Computed values

Formula & Space group & Functional & Remark & Result \\
\hline
BiSb$_5$WO$_{12}$ & P1, triclinic & r2SCAN & doubtful & hole effective mass (harmonic mean over directions) 1.192 m_e \\
Cu$_2$HgO$_4$ & I4$_1$/amd, tetragonal & r2SCAN & - & hole effective mass (harmonic mean over directions) 1.455 m_e \\
Sr2CdMoO6 & I4/m & r2SCAN+D3(BJ) & doubtful & hole effective mass (harmonic mean over directions) 4.097 m_e \\
CsZnSbBr$_4$Cl$_2$ & C2, monoclinic & r2SCAN & - & hole effective mass (harmonic mean over directions) 6.089 m_e; frequency of the highest optical mode at Γ in the computed cell 228.5 cm⁻¹; ΔH$_{mix}$ relative to CsZnSbCl$_6$ (P312) and CsZnSbBr$_6$ (P312) -1.325 meV/atom \\
AgGa3P2Se2 & P-4m2 & r2SCAN & - & hole effective mass (harmonic mean over directions) 0.306 m_e \\
MgZnCd$_2$Te$_4$ & Pm, monoclinic & r2SCAN+D4 & - & hole effective mass (harmonic mean over directions) 0.340 m_e; frequency of the highest optical mode at Γ in the computed cell 262.1 cm⁻¹; ΔH$_{mix}$ relative to MgCdTe$_2$ (Pmc21) and ZnCdTe$_2$ (Pmc21) 5.574 meV/atom \\
Be$_2$ZnCd$_3$Te$_6$ & P1, triclinic & HISS & - & hole effective mass (harmonic mean over directions) 0.339 m_e; polycrystalline shear modulus in the Voigt-Reuss-Hill approximation 24.30 GPa; aggregate Young's modulus Y (VRH) 62.70 GPa; frequency of the highest optical mode at Γ in the computed cell 457.1 cm⁻¹; ΔH$_{mix}$ relative to BeCd$_2$Te$_3$ (Cc) and BeZn$_2$Te$_3$ (Cc) 4.321 meV/atom; VRH Poisson's ratio 0.290 \\
LaAl$_2$LuO$_6$ & P3m1, trigonal & PBEsol & - & hole effective mass (harmonic mean over directions) 1.614 m_e \\
ScSbSe$_3$ & P2$_1$/m, monoclinic & r2SCAN+D3(BJ) & - & hole effective mass (harmonic mean over directions) 0.580 m_e \\
K2Pb2Se3 & C2/m & r2SCAN & doubtful & hole effective mass (harmonic mean over directions) 0.513 m_e \\
Rb$_2$SeCl$_4$I$_2$ & I4/m, tetragonal & r2SCAN & doubtful & hole effective mass (harmonic mean over directions) 1.781 m_e \\
BaCaHf$_2$O$_6$ & Imm2, orthorhombic & HSE06 & doubtful & hole effective mass (harmonic mean over directions) 2.145 m_e \\
Mg$_3$ZnSe$_3$Te & Pm, monoclinic & WC & - & hole effective mass (harmonic mean over directions) 0.366 m_e \\
Ca$_3$AlGa$_2$Si$_2$NbO$_{14}$ & C2, monoclinic & MGGAC & doubtful & hole effective mass (harmonic mean over directions) 3.590 m_e \\
RbLiI$_2$O$_6$ & Pm, monoclinic & PBEsol & - & hole effective mass (harmonic mean over directions) 0.665 m_e; polycrystalline shear modulus in the Voigt-Reuss-Hill approximation 14.03 GPa; aggregate Young's modulus Y (VRH) 32.34 GPa; VRH Poisson's ratio 0.153; longitudinal acoustic velocity (polycrystalline average) 2.936 km/s \\
Cd$_3$Zn$_3$S$_2$Se$_4$ & Cm, monoclinic & r2SCAN & - & hole effective mass (harmonic mean over directions) 0.359 m_e \\
Ag$_2$CdGeS$_2$TeSe & P1, triclinic & r2SCAN & doubtful & hole effective mass (harmonic mean over directions) 0.746 m_e \\
CuAl4GaO8 & R3m & PBEsol & doubtful: two programs disagree under PBEsol & hole effective mass (harmonic mean over directions) 6.125 m_e \\
AuCuInGaTe$_2$Se$_2$ & P1, triclinic & r2SCAN & doubtful: the gap is so narrow that the bands may be inverted & hole effective mass (harmonic mean over directions) 0.133 m_e \\
Mg$_3$CdO$_4$ & Pmm2, orthorhombic & optB86b-vdW & - & hole effective mass (harmonic mean over directions) 1.006 m_e \\
Al4PAs2Sb & I-42m & r2SCAN & - & hole effective mass (harmonic mean over directions) 0.321 m_e \\
Mg2CdZn2Se5 & R3m & r2SCAN & - & hole effective mass (harmonic mean over directions) 0.463 m_e \\
RbCa2O6At & R-3 & r2SCAN+D3(BJ)-ATM & doubtful & hole effective mass (harmonic mean over directions) 4.469 m_e \\
Rb$_2$AlH$_5$ & P4/mmm, tetragonal & WC & - & hole effective mass (harmonic mean over directions) 0.891 m_e \\
Zr$_4$Pt$_4$PbGeSn$_2$ & Cm, monoclinic & r2SCAN & - & hole effective mass (harmonic mean over directions) 0.387 m_e; frequency of the highest optical mode at Γ in the computed cell 230.3 cm⁻¹; ΔH$_{mix}$ relative to Zr$_2$Pt$_2$GeSn (R3m) and Zr$_2$Pt$_2$PbSn (R3m) 3.442 meV/atom \\
Au$_3$TaSSe$_3$ & R3m, rhombohedral & r2SCAN+D3(BJ)-ATM & - & hole effective mass (harmonic mean over directions) 0.446 m_e \\
AuAlSiSe$_4$ & I$\bar{4}$, tetragonal & AM05 & - & hole effective mass (harmonic mean over directions) 1.052 m_e \\
KCuAgBiCl6 & R3 & r2SCAN & doubtful & hole effective mass (harmonic mean over directions) 3.945 m_e \\
LiHfPdGa & F$\bar{4}$3m, cubic & TPSS & - & hole effective mass (harmonic mean over directions) 0.560 m_e \\
K$_2$SrSnTe$_4$ & I$\bar{4}$2m, tetragonal & PBEsol & - & hole effective mass (harmonic mean over directions) 0.857 m_e; polycrystalline shear modulus in the Voigt-Reuss-Hill approximation 4.46 GPa; aggregate Young's modulus Y (VRH) 12.38 GPa; elastic stiffness constant C$_{11}$ 32.17 GPa; elastic stiffness constant C$_{12}$ 6.06 GPa \\
Cs$_3$RbPd$_2$H$_8$ & P$\bar{4}$, tetragonal & PBEsol & doubtful & hole effective mass (harmonic mean over directions) 7.716 m_e \\
NaBeP & P4/nmm, tetragonal & PBEsol & - & hole effective mass (harmonic mean over directions) 0.359 m_e; polycrystalline shear modulus in the Voigt-Reuss-Hill approximation 38.40 GPa; aggregate Young's modulus Y (VRH) 93.15 GPa; elastic stiffness constant C$_{11}$ 138.3 GPa; elastic stiffness constant C$_{12}$ 22.88 GPa \\